optB88-vdW//rev-vdW-DF2 run on the reaction CoCp(CO)2(g) + 2 SiH3CH3(g) → CoSi2(s) + 7/2 C2H2(g) + 2 CO(g) + 5 H2(g) (remark: this method missed its lab check, putting depositions too far uphill) finished: electronic contribution to the reaction energy = 9.25 eV, free energy of reaction, ΔG_r, at 200 °C and a partial pressure of 1 bar for each gas = 3.66 eV, free energy of reaction, ΔG_r, at 300 °C and a partial pressure of 1 bar for each gas = 2.68 eV, free energy of reaction, ΔG_r, at 400 °C and a partial pressure of 1 bar for each gas = 1.68 eV
optB88-vdW//rev-vdW-DF2 run on reaction MoCl5(g) + 5/2 H2(g) → Mo(s) + 5 HCl(g) (remark: this method missed its lab check, putting depositions too far uphill) finished: electronic contribution to the reaction energy = 1.02 eV, free energy of reaction, ΔG_r, at 200 °C and a partial pressure of 1 bar for each gas = 0.02 eV, free energy of reaction, ΔG_r, at 300 °C and a partial pressure of 1 bar for each gas = -0.20 eV, free energy of reaction, ΔG_r, at 400 °C and a partial pressure of 1 bar for each gas = -0.40 eV
r²SCAN+rVV10//rev-vdW-DF2 run on reaction Ir(EtCp)(cod)(g) + 27/8 HCHO(g) → Ir(s) + 21/8 cyclo[C(CHCH3)CHCHCHCH](g) + 27/8 H2O(g), cod: 1,5-cyclooctadiene (remark: this method missed its lab check, putting depositions too far uphill) finished: electronic contribution to the reaction energy = -1.56 eV, free energy of reaction, ΔG_r, at 200 °C and a partial pressure of 1 bar for each gas = -3.08 eV, free energy of reaction, ΔG_r, at 300 °C and a partial pressure of 1 bar for each gas = -3.40 eV, free energy of reaction, ΔG_r, at 400 °C and a partial pressure of 1 bar for each gas = -3.72 eV
RPBE//rev-vdW-DF2 run on reaction Ru(cymene)(chd)(g) + 8 N2H4(g) → Ru(s) + 16 HCN(g) + 19 H2(g), chd: 1,3-cyclohexadiene, cymene: p-cymene (remark: this method missed its lab check, putting depositions too far uphill) finished: electronic contribution to the reaction energy = 16.77 eV, free energy of reaction, ΔG_r, at 200 °C and a partial pressure of 1 bar for each gas = -6.05 eV, free energy of reaction, ΔG_r, at 300 °C and a partial pressure of 1 bar for each gas = -9.71 eV, free energy of reaction, ΔG_r, at 400 °C and a partial pressure of 1 bar for each gas = -13.43 eV
RPBE//rev-vdW-DF2 run on the reaction MoO2Cl2(g) + 5/3 Si3H8(g) → MoSi2(s) + SiCl2(g) + 2 SiO(g) + 20/3 H2(g) (remark: this method missed its lab check, putting depositions too far uphill) finished: electronic contribution to the reaction energy = 1.64 eV, free energy of reaction, ΔG_r, at 200 °C and a partial pressure of 1 bar for each gas = -2.45 eV, free energy of reaction, ΔG_r, at 300 °C and a partial pressure of 1 bar for each gas = -3.21 eV, free energy of reaction, ΔG_r, at 400 °C and a partial pressure of 1 bar for each gas = -3.99 eV
rev-vdW-DF2 run on reaction of RhF6(g) with 3/4 Si2H6(g) to give Rh(s), 3/2 SiF4(g) and 9/4 H2(g) (remark: this method missed its lab check, putting depositions too far uphill) finished: electronic contribution to the reaction energy = -15.10 eV, free energy of reaction, ΔG_r, at 200 °C and a partial pressure of 1 bar for each gas = -16.14 eV, free energy of reaction, ΔG_r, at 300 °C and a partial pressure of 1 bar for each gas = -16.34 eV, free energy of reaction, ΔG_r, at 400 °C and a partial pressure of 1 bar for each gas = -16.54 eV
optB88-vdW//rev-vdW-DF2 run on Ni(CH2CHCH2)2(g) + 6 SiH2I2(g) → NiSi2(s) + 4 SiHI3(g) + 2 CH3CHCH2(g) + 3 H2(g) (remark: this method missed its lab check, putting depositions too far uphill) finished: electronic contribution to the reaction energy = -2.85 eV, free energy of reaction, ΔG_r, at 200 °C and a partial pressure of 1 bar for each gas = -3.72 eV, free energy of reaction, ΔG_r, at 300 °C and a partial pressure of 1 bar for each gas = -3.91 eV, free energy of reaction, ΔG_r, at 400 °C and a partial pressure of 1 bar for each gas = -4.12 eV
RPBE//rev-vdW-DF2 run on reaction Ti(CH3CH(CH3)O)4(g) + 3 SiH3Cl(g) → TiSi2(s) + SiHCl3(g) + 4 CH3C(CH3)O(g) + 6 H2(g) (remark: this method missed its lab check, putting depositions too far uphill) finished: electronic contribution to the reaction energy = 4.30 eV, free energy of reaction, ΔG_r, at 200 °C and a partial pressure of 1 bar for each gas = -1.08 eV, free energy of reaction, ΔG_r, at 300 °C and a partial pressure of 1 bar for each gas = -2.03 eV, free energy of reaction, ΔG_r, at 400 °C and a partial pressure of 1 bar for each gas = -2.98 eV